Computed values

t-ZrO2, +3.6% (001) biaxial strain, out-of-plane dimension fixed
functional: HSE06@PBE
calculated band gap: 5.46 eV
experiment: unstrained ZrO2 (tetragonal, P42/nmc): band gap = 5.8 eV